crystal & space group & method & result \\
\hline
orthorhombic ZrBaO$_{2}$ & Pma2 & r2SCAN & largest atomic moment 0.98 μB; magnetisation 0.00 T; size of the spin polarisation at Fermi level 0.00 %; lead of parallel spins over the best other order -108 meV per magnetic atom \\
monoclinic ordered Ga$_{0.6}$Al$_{0.4}$N & C2 & r2SCAN & formation energy -1.03 eV per atom \\